DFT results

hydroxylated (-111) surface of monoclinic HfO2 with terminal and bridging OH coverages of 2.3 and 2.3 nm⁻², respectively, reaction O-H* + Hf(NMe2)4 → O-Hf(NMe2)3* + HNMe2 (Hf(NMe2)4 = tetrakis(dimethylamido)hafnium) at a full inhibitor layer of (dimethylamino)trimethylsilane (bound by SiMe3(NMe2) + H* → SiC3H9* + C2H7N; 3.1 per nm²), 1.31 nm² cell by optB88-vdW//r2SCAN+rVV10 (remark: not checked against measurements; from a constrained structure, not a true saddle) => transition-state energy referenced to the reactants at infinite separation 3.86 eV, surface reaction barrier starting from the adsorbed state 4.76 eV, TS energy on the inhibited surface relative to that on the uninhibited surface, each at its best site 6.35 eV